Calculated properties

At the SCAN+rVV10 level, a substitutional Ge impurity at the Ga site (GeGa) in Ga₂TaSr₃O₉ in P3̄m1, trigonal (1 of 4 replaced) (remark: doubtful: it includes the strain energy of another functional's geometry) shows a substitution energy of -1.53 eV. According to HSE06, a substitutional Bi impurity at the Sr site (BiSr) in SrRaBr₄ in R3̄m, rhombohedral (1 of 4 replaced) (remark: doubtful: it includes the strain energy of another functional's geometry) has a substitution energy of 6.55 eV. According to r2SCAN, a substitutional Hf impurity at the Zr site (HfZr) in AgCoZr₄ in P4/mcc, tetragonal (1 of 16 replaced) has a substitution energy of 0.01 eV. At the PBEsol level, a substitutional Mn impurity at the Co site (MnCo) in TiCoScSi₂ in C2/m, monoclinic (1 of 6 replaced) shows a substitution energy of 0.75 eV. At the PET-MAD-S 1.6 (machine-learned potential) level, N substituting for C (site 1 of 4) in SnSi7C8 in C2 (1 in 24) (remark: doubtful: the cell isn't fully relaxed) shows a substitution energy of -1.19 eV. According to r2SCAN+rVV10, Bi substituting for Ca in CaWO4 in I41/a (1 in 8) has a substitution energy of 7.00 eV. According to SevenNet-l3i5 (machine-learned potential), a substitutional Se impurity at the F site (SeF) (site 1 of 3) in YCs₃F₆ in P1̄, triclinic (1 of 18 replaced) has a substitution energy of 4.89 eV. At the r2SCAN+rVV10+SOC level, a substitutional Pb impurity at the Ti site (PbTi) (8-fold site) in Sn₃Ti₅ in P6₃/mcm, hexagonal (1 of 20 replaced) shows a substitution energy of 3.25 eV.